Calculated properties

CeRu4B4 (I41/acd) by DFT-r2SCAN => mean atomic volume 11.7 A^3/atom
GeNi12Sb3 (P4/mmm) by DFT-r2SCAN => mean atomic volume 12.2 A^3/atom
AlGd3S7Zn (P63) by DFT-r2SCAN => mean atomic volume 21.4 A^3/atom
Fe2La5Te2 (Cmce) by r2SCAN+rVV10 => mean atomic volume 30.1 A^3/atom